Calculated properties

A neutral vacancy on the O sublattice (V(O)) in La2Y4Sn3O2 [I4/mmm, tetragonal] (33-atom cell) was studied in PBEsol (remark: doubtful: the average over energy may be far from the value at the Fermi level itself, and can even change the other way), where its near-Fermi-level density of states (DOS, window half-width ≈ 0.4 eV) equals 0.636 states/eV per atom.
Cs4RuO4 [I4/m, tetragonal] was studied in r²SCAN+D3(BJ) (remark: not the ground state), where its largest single-site spin moment (m_max) equals 1.145 μ_B.
Within PBEsol, RuAsSe(001) surface [P21/c, monoclinic] (5.7 Å film) is found to have a vacuum work function of 4.96 eV.
Ba2NiTe4O10Cl2 [P-1, triclinic] was studied in DD-RSH-CAM, where its theoretical largest energy gap near the Fermi level equals 5.761 eV, its theoretical occupied-unoccupied gap equals 5.761 eV and its largest single-site spin moment (m_max) equals 1.842 μ_B.
Within PBEsol, RbLiGeF6 [P312] is found to have a lowest q = 0 optical phonon frequency ν_opt (minus sign if imaginary) of 64.44 cm-1.
Within MS-PBEl, Ca6Cu14MgZn2Ag [R3m, rhombohedral] is found to have a near-Fermi-level density of states (DOS, window half-width ≈ 0.4 eV) of 0.450 states/eV per atom.
A neutral Au interstitial in Au6CuInSn8 [P-3m1] (48-atom cell, from the pure elements) was studied in HSE06 (remark: doubtful: it includes the strain energy of another functional's geometry), where its E_f equals -0.56 eV.
Within rVV10, a 2D slab of ZrPtSSe3 [Pm, monoclinic] (3 layers) (remark: doubtful: the gap is so narrow that the bands may be inverted) is found to have a hole conductivity effective mass (directional harmonic mean) of 1.447 mₑ.
Within SevenNet-l3i5 (machine-learned potential), CrPdAgAu [Pmmm, orthorhombic] is found to have an isotropic shear modulus μ (Hill approximation) of 36.88 GPa, a VRH Young's modulus of 100.6 GPa, an E_mix (ref. CrPdAu2 and CrPdAg2, both P4/mmm) of -19.87 meV/atom, a VRH Poisson's ratio of 0.364, a longitudinal sound velocity vl (polycrystalline) of 3.887 km s⁻¹ and a shear sound speed (polycrystalline) of 1.798 km s⁻¹.
Within PBEsol, a (111) thin film of PrSn3 (about 8 Å thick) is found to have a unit-cell parameter a of 6.575 Å, an average nearest-neighbor distance ⟨dNN⟩ of 3.222 Å and a geometric thickness (center to center of the outermost atoms) of 5.530 Å.
Within PBEsol, V3W3Ge2 [R32, rhombohedral] is found to have a near-Fermi-level density of states (DOS, window half-width ≈ 0.2 eV) of 0.400 states/eV per atom, an isotropic shear modulus μ (Hill approximation) of 134.7 GPa, a VRH Young's modulus of 341.7 GPa, a C11 of 419.2 GPa, a C12 of 154.8 GPa and a C13 of 165.3 GPa.
Within PBEsol, Y5Sn3(101) surface [I4/mcm, tetragonal] (5.4 Å film) is found to have a surface energy of 1.08 J m-2.
A Mo substitutional on vanadium (Mo(V)) in BaV2P2 [I4/mmm, tetragonal] (1 in 10) was studied in r²SCAN+rVV10, where its energy of substitution equals 0.42 eV.
Neutral interstitial C (C(i)) in In9Sn2Bi [P4/mmm, tetragonal] (24-atom cell) was studied in BEEF-vdW, where its near-Fermi-level density of states (DOS, window half-width ≈ 0.4 eV) equals 0.483 states/eV per atom.
Within LDA, WPt4Cu3(100) surface [I4/mmm, tetragonal] (9.7 Å film) is found to have a near-Fermi-level density of states (DOS, window half-width ≈ 0.2 eV) of 0.680 states/eV per atom.
Within r2SCAN, Ba2AuSe [Pmmn, orthorhombic] is found to have a lowest q = 0 optical phonon frequency ν_opt (minus sign if imaginary) of 34.97 cm-1.
A Si substitutional on Al (Si(Al)) in RhCuAl2 [Fm-3m, cubic] (1 in 16) was studied in r2SCAN, where its unit-cell parameter a equals 5.941 Å, its mean dopant–neighbour distance over the 8 closest atoms equals 2.515 Å and its relative change in volume per atom equals -0.370 %.
Within LDA, a 2D slab of TaGaOCl4 [C2, monoclinic] (1 layer) is found to have an electron affinity of 5.33 eV.
Tl2HSBr(100) surface [P21/m, monoclinic] (12.0 Å film) was studied in r²SCAN+rVV10+SOC, where its IP equals 5.20 eV.
Neutral interstitial O (O(i)) in ScHfPd4Ga2 [P-6m2, hexagonal] (32-atom cell) was studied in r2SCAN, where its near-Fermi-level density of states (DOS, window half-width ≈ 0.4 eV) equals 0.479 states/eV per atom.
L12 TiPd3 was studied in optB88-vdW, where its near-Fermi-level density of states (DOS, window half-width ≈ 0.4 eV) equals 0.890 states/eV per atom.
Within vdW-DF2, TiNb(110) surface [I4/mmm, tetragonal] (4.9 Å film) is found to have a near-Fermi-level density of states (DOS, window half-width ≈ 0.2 eV) of 1.366 states/eV per atom.
Within r2SCAN, the (10-10) surface of NaGeP [P63mc] (12.5 Å film) is found to have an electron affinity of 3.67 eV.
Within MGGAC, InGaAlAs3 [P3m1, trigonal] is found to have an average electron effective mass of 0.12 mₑ.